Relaxed structures from a DFT study of these cases:
- H2 adsorbed on a full inhibitor layer of thiophene (bound by thiophene → C4H3S* + ½ H2; 4.7 per nm²) on bare Cu(111)
- the reaction C4H3S* + H2 → thiophene + H* at a full inhibitor layer of thiophene (bound by thiophene → C4H3S* + ½ H2; 4.7 per nm²) on bare Cu(111)

They can include metastable forms and reference structures, such as a clean host or a free molecule. Learned potentials proposed many of the starting structures, and made any amorphous part.

A slab (C24Cu108H19S6), relaxed in r2SCAN+rVV10 with the first 54 atoms held:
157
Lattice="13.0813 0 0 -6.5407 11.3288 0 0 0 27.5" pbc="T T F"
Cu 2.907 0 6
Cu 7.267 0 6
Cu 11.628 0 6
Cu 0.727 1.259 6
Cu 5.087 1.259 6
Cu 9.448 1.259 6
Cu -1.454 2.518 6
Cu 2.907 2.518 6
Cu 7.267 2.518 6
Cu 0.727 3.776 6
Cu 5.087 3.776 6
Cu 9.448 3.776 6
Cu -1.454 5.035 6
Cu 2.907 5.035 6
Cu 7.267 5.035 6
Cu -3.634 6.294 6
Cu 0.727 6.294 6
Cu 5.087 6.294 6
Cu -1.454 7.553 6
Cu 2.907 7.553 6
Cu 7.267 7.553 6
Cu -3.634 8.811 6
Cu 0.727 8.811 6
Cu 5.087 8.811 6
Cu -5.814 10.07 6
Cu -1.453 10.07 6
Cu 2.907 10.07 6
Cu 1.454 0 8.055
Cu 5.814 0 8.055
Cu 10.174 0 8.055
Cu -0.727 1.259 8.055
Cu 3.634 1.259 8.055
Cu 7.994 1.259 8.055
Cu 1.454 2.518 8.055
Cu 5.814 2.518 8.055
Cu 10.174 2.518 8.055
Cu -0.727 3.776 8.055
Cu 3.634 3.776 8.055
Cu 7.994 3.776 8.055
Cu -2.907 5.035 8.055
Cu 1.454 5.035 8.055
Cu 5.814 5.035 8.055
Cu -0.727 6.294 8.055
Cu 3.634 6.294 8.055
Cu 7.994 6.294 8.055
Cu -2.907 7.553 8.055
Cu 1.454 7.553 8.055
Cu 5.814 7.553 8.055
Cu -5.087 8.811 8.055
Cu -0.727 8.811 8.055
Cu 3.634 8.811 8.055
Cu -2.907 10.07 8.055
Cu 1.454 10.07 8.055
Cu 5.814 10.07 8.055
Cu 4.321 0.001 10.115
Cu 2.146 1.235 10.094
Cu 6.538 1.251 10.07
Cu 10.868 1.251 10.081
Cu 0.003 2.491 10.092
Cu 4.368 2.514 10.079
Cu 2.168 3.776 10.063
Cu 6.539 3.76 10.08
Cu 10.902 3.751 10.088
Cu -0.001 5.048 10.106
Cu 8.72 5.023 10.07
Cu -2.184 6.295 10.092
Cu 2.176 6.289 10.089
Cu 6.531 6.292 10.086
Cu -0.024 7.529 10.121
Cu 8.69 7.555 10.138
Cu -2.201 8.794 10.079
Cu 2.205 8.808 10.141
Cu 6.526 8.802 10.117
Cu -0.006 10.045 10.059
Cu 4.356 10.062 10.139
Cu 2.185 11.313 10.092
Cu 6.546 11.312 10.094
Cu 8.702 2.472 10.166
Cu 4.394 5.029 10.151
Cu 4.329 7.53 10.155
Cu -4.347 10.036 10.17
Cu 2.911 2.544 12.022
Cu 0.667 11.302 12.045
Cu 11.647 0.024 12.103
Cu 5.084 1.237 12.104
Cu -1.462 2.534 12.138
Cu 9.456 3.747 12.111
Cu 0.725 3.785 12.082
Cu -1.467 5.013 12.1
Cu 2.942 4.989 12.078
Cu 7.303 5.006 12.051
Cu 9.426 6.226 12.087
Cu 0.699 8.836 12.071
Cu 7.258 10.036 12.145
Cu -1.465 10.074 12.061
Cu 2.914 0.043 12.214
Cu 7.218 2.483 12.19
Cu 5.125 3.757 12.238
Cu 0.706 6.265 12.207
Cu 5.121 6.261 12.211
Cu 2.82 7.511 12.247
Cu 7.242 7.544 12.205
Cu -1.458 7.566 12.189
Cu 5.044 8.848 12.163
Cu 9.407 1.231 12.269
Cu 0.731 1.279 12.256
Cu -3.605 8.732 12.271
Cu 2.882 10.11 12.251
H 12.273 1.298 13.059
C 5.87 7.123 13.831
C 9.303 0.001 13.923
C 1.968 0.448 13.886
C 6.024 2.911 13.868
C 1.645 6.724 13.895
C -2.394 8.206 13.889
H 4.225 1.821 14.455
H 2.051 2.557 14.462
H 7.755 6.287 14.543
H -2.002 10.271 14.48
S 4.698 8.169 14.601
H 0.67 8.542 14.59
H 11.335 0.152 14.7
C 1.703 1.556 14.696
C 6.903 6.919 14.75
S -5.281 10.386 14.67
S 1.219 11.232 14.738
C 5.145 2.301 14.77
S 7.359 3.532 14.814
S 2.46 5.438 14.758
S -2.491 6.729 14.826
C -2.1 9.234 14.791
C 10.278 0.068 14.923
C 1.229 7.651 14.85
C 0.959 1.28 15.869
C 6.739 7.575 15.991
C -5.913 11.287 15.989
C 5.529 2.359 16.125
C 5.58 8.304 16.062
C -1.978 8.841 16.139
C 9.793 0.026 16.244
C 1.58 7.346 16.18
C 6.728 3.002 16.308
C 2.267 6.162 16.292
C -2.165 7.493 16.319
C 1.883 11.264 16.308
H 0.689 2.034 16.598
H 7.451 7.497 16.804
H 6.635 10.801 16.79
H 4.941 1.94 16.932
H 5.177 8.858 16.897
H -1.759 9.528 16.947
H 1.333 7.978 17.024
H 10.428 0.08 17.12
H 7.265 3.168 17.231
H 2.659 5.695 17.183
H -2.102 6.926 17.236
H 1.251 11.231 17.183

A slab (C24Cu108H19S6), relaxed in r2SCAN+rVV10 with the first 54 atoms held:
157
Lattice="13.0813 0 0 -6.5407 11.3288 0 0 0 27.5" pbc="T T F"
Cu 2.907 0 6
Cu 7.267 0 6
Cu 11.628 0 6
Cu 0.727 1.259 6
Cu 5.087 1.259 6
Cu 9.448 1.259 6
Cu -1.454 2.518 6
Cu 2.907 2.518 6
Cu 7.267 2.518 6
Cu 0.727 3.776 6
Cu 5.087 3.776 6
Cu 9.448 3.776 6
Cu -1.454 5.035 6
Cu 2.907 5.035 6
Cu 7.267 5.035 6
Cu -3.634 6.294 6
Cu 0.727 6.294 6
Cu 5.087 6.294 6
Cu -1.454 7.552 6
Cu 2.907 7.552 6
Cu 7.267 7.552 6
Cu -3.634 8.811 6
Cu 0.727 8.811 6
Cu 5.087 8.811 6
Cu -5.814 10.07 6
Cu -1.454 10.07 6
Cu 2.907 10.07 6
Cu 1.454 0 8.056
Cu 5.814 0 8.056
Cu 10.174 0 8.056
Cu -0.727 1.259 8.056
Cu 3.634 1.259 8.056
Cu 7.994 1.259 8.056
Cu 1.454 2.518 8.056
Cu 5.814 2.518 8.056
Cu 10.174 2.518 8.056
Cu -0.727 3.776 8.056
Cu 3.634 3.776 8.056
Cu 7.994 3.776 8.056
Cu -2.907 5.035 8.056
Cu 1.454 5.035 8.056
Cu 5.814 5.035 8.056
Cu -0.727 6.294 8.056
Cu 3.634 6.294 8.056
Cu 7.994 6.294 8.056
Cu -2.907 7.552 8.056
Cu 1.454 7.552 8.056
Cu 5.814 7.552 8.056
Cu -5.087 8.811 8.056
Cu -0.727 8.811 8.056
Cu 3.634 8.811 8.056
Cu -2.907 10.07 8.056
Cu 1.454 10.07 8.056
Cu 5.814 10.07 8.056
Cu 4.324 0.006 10.132
Cu 2.165 1.238 10.075
Cu 6.54 1.254 10.074
Cu 10.887 1.273 10.109
Cu 0.002 2.483 10.101
Cu 4.369 2.515 10.082
Cu 8.7 2.478 10.149
Cu 2.148 3.775 10.081
Cu 6.538 3.762 10.082
Cu 10.896 3.768 10.068
Cu 0.001 5.049 10.102
Cu 8.721 5.029 10.067
Cu -2.171 6.281 10.12
Cu 2.178 6.291 10.085
Cu 6.531 6.296 10.089
Cu -0.021 7.534 10.123
Cu 8.693 7.559 10.137
Cu -2.197 8.796 10.077
Cu 2.206 8.809 10.146
Cu 6.53 8.802 10.114
Cu -0.006 10.048 10.062
Cu 4.352 10.045 10.109
Cu 2.187 11.314 10.083
Cu 6.543 11.316 10.095
Cu 4.397 5.029 10.15
Cu 4.33 7.528 10.152
Cu -4.346 10.039 10.164
Cu 2.908 2.538 12.021
Cu 7.296 5.016 12.049
Cu 11.645 0.009 12.066
Cu 5.097 1.242 12.131
Cu -1.456 2.526 12.148
Cu 0.711 3.767 12.135
Cu 9.433 3.757 12.094
Cu 2.932 4.983 12.068
Cu 9.427 6.232 12.088
Cu 0.709 8.851 12.077
Cu 7.245 10.041 12.142
Cu -1.453 10.081 12.066
Cu 0.689 11.313 12.05
Cu 2.909 0.045 12.226
Cu 0.728 1.237 12.19
Cu 9.435 1.252 12.223
Cu 7.233 2.485 12.191
Cu 5.12 3.757 12.238
Cu -1.469 5.015 12.163
Cu 0.723 6.282 12.191
Cu 5.108 6.264 12.22
Cu 7.245 7.547 12.209
Cu -1.458 7.573 12.191
Cu 5.055 8.833 12.158
Cu 2.907 10.116 12.242
Cu 2.826 7.519 12.253
Cu -3.605 8.75 12.26
H -0.719 3.766 13.102
C 5.825 7.151 13.84
C 9.508 0.077 13.879
C 1.831 0.456 13.851
C 5.901 2.844 13.862
C 1.674 6.722 13.888
C -2.402 8.266 13.883
H 4.136 1.696 14.446
H 1.86 2.57 14.426
H -1.923 10.324 14.444
H 11.555 0.516 14.508
H 7.681 6.234 14.525
S 4.69 8.217 14.643
H 0.588 8.468 14.602
C 1.579 1.553 14.685
S 2.517 5.446 14.739
C 6.855 6.894 14.749
S -5.273 10.361 14.695
C 10.532 0.306 14.806
C 5.072 2.149 14.752
S 7.258 3.432 14.803
S -2.558 6.811 14.843
C -2.065 9.295 14.77
S 1.505 11.14 14.795
C 1.181 7.597 14.856
C 0.962 1.24 15.919
C 6.721 7.528 16.005
C 5.514 2.112 16.09
C 5.586 8.292 16.098
C -1.953 8.919 16.123
C -5.822 11.229 16.066
C 10.141 0.251 16.158
C 1.497 7.263 16.188
C 6.702 2.772 16.276
C 2.233 6.108 16.288
C -2.197 7.582 16.323
C 2.261 11.313 16.314
H 0.721 1.981 16.671
H 7.434 7.408 16.812
H 4.965 1.624 16.887
H 5.211 8.85 16.943
H -1.704 9.609 16.92
H 6.829 10.715 16.911
H 10.82 0.412 16.986
H 1.19 7.852 17.043
H 7.269 2.889 17.187
H 2.615 5.63 17.177
H -2.153 7.027 17.248
H 1.701 11.219 17.233
